DFT results

GdTiMoN4 (space group C2/m) / r²SCAN / net magnetization 0.98 μB/atom
Zn4MnSe5 (space group Cm, monoclinic) / r²SCAN / largest local moment 4.26 μ_B / saturation magnetization 0.00 T / magnetic energy difference ΔE = E_other − EFM (lowest-energy other order) -46 meV per magnetic atom
BaPdB2O5 (space group C2) / r²SCAN / B0 51 GPa
Rb3CuPb4 (space group Pmmn, orthorhombic) / r2SCAN+rVV10 / density ρ 6.13 g/cm3 / cohesive energy 2.60 eV per atom